Compound; Symmetry; Case; Theory; Remark; Thermopower at room temperature for a doping level of 1e+18 cm⁻³ [μV K⁻¹]; Thermopower at room temperature for a doping level of 1e+19 cm⁻³ [μV K⁻¹]; Thermopower at room temperature for a doping level of 1e+20 cm⁻³ [μV K⁻¹]; Thermopower at room temperature for a doping level of 1e+21 cm⁻³ [μV K⁻¹]
wurtzite-stannite HgCu2GeS4; -; holes; r²SCAN with spin–orbit coupling; The undoped crystal's own electrons and holes change the coefficient by 10 μV/K or more up to 10¹⁹ per cm³ at 600 K and up to 10²⁰ at 900 K, and the second set's often at heavier doping and lower temperature too. Those values, of which some even have their sign reversed, hang on the gap, and on giving electrons and holes the same relaxation time. r2SCAN usually makes a gap too narrow. HSE06 gives these bands a gap of 1.18 eV; 533; 341; 180; 74
RuPS; P2_1/c; free carriers (electrons); HSE06 with spin–orbit coupling; -; -564; -368; -191; -73